Computed values

Au₅Ga₂Ge₂ (C2/m) by r²SCAN -> formation energy per atom -0.02 eV/atom
Zr₆GaSb₂ (P6̄2m) by optB86b-vdW (remark: doubtful: it includes the strain energy of another functional's geometry) -> formation energy per atom -0.66 eV/atom
Cd5HgS3TeSe2 (Cm) by GGA-PBEsol -> formation energy per atom -0.47 eV/atom
Cu₄Zn₂Si₂S₆TeSe (Pm) by SevenNet-0 (machine-learned potential) -> formation energy per atom -0.46 eV/atom